Simulation summary

According to r2SCAN+rVV10, GeSb2Se5 [Pnma] has an enthalpy of formation of -0.28 eV per atom.

At the r2SCAN+rVV10 level, Nb3SbS6 [P6322] shows a calculated energy gap of 0.00 eV.

At the DFT-r2SCAN level, CaMnHf2Se6 [C2] shows a calculated energy gap of 1.11 eV.

According to r2SCAN+U+rVV10, KV2I6 [C2/m] (remark: the magnetic order is undecided) has a magnetic moment per atom of 0.56 μB per atom.

At the DFT-r2SCAN level, Ir9Te2 [P-31m] (spin-unpolarized) shows an enthalpy of formation of 0.13 eV per atom.

According to DFT-r2SCAN, VNiC [P-1] has an enthalpy of formation of -0.31 eV per atom.

According to DFT-r2SCAN, the (0001) surface of Ti2Al2C3O [P-3m1] has a WF of 5.12 eV.

At the r2SCAN+rVV10 level, Sc2S5 [C2/c] shows a crystal density of 3.10 g/cm³, an E_hull (compound itself excluded from the hull) of 63 meV atom⁻¹ and a cohesive energy of the solid of 4.92 eV per atom.

At the DFT-r2SCAN level, Li4IrO4 [C2/m] shows a crystal density of 4.66 g/cm³, an E_hull (compound itself excluded from the hull) of 106 meV atom⁻¹ and a cohesive energy of the solid of 4.36 eV per atom.

According to r2SCAN+rVV10, Zr(CO3)2 [P42/nmc] has a magnetic moment per atom of 0.00 μB per atom.

According to DFT-r2SCAN, SrCu2Sn2Bi4 [P21/m] has a magnetic moment per atom of 0.00 μB per atom.

According to DFT-r2SCAN, Ba3RhAs3 [Pnma] has a V/N of 31.2 Å³ per atom.

At the DFT-r2SCAN level, CuZn2AlTe4 [I-42m] shows an enthalpy of formation of -0.50 eV per atom.

At the r2SCAN+rVV10 level, Ge2Si3Se5 [P21] shows a calculated E_g (direct) of 1.55 eV.

At the DFT-r2SCAN level, Au2InSn2Si3 [C2/m] shows a crystal density of 7.65 g/cm³, an E_hull (compound itself excluded from the hull) of 59 meV atom⁻¹, a cohesive energy of the solid of 3.77 eV per atom and a DOS at the Fermi level of 0.22 per eV per atom.

At the DFT-r2SCAN level, Ti2Co3RhIn2 [P4/nmm] shows a V/N of 14.4 Å³ per atom.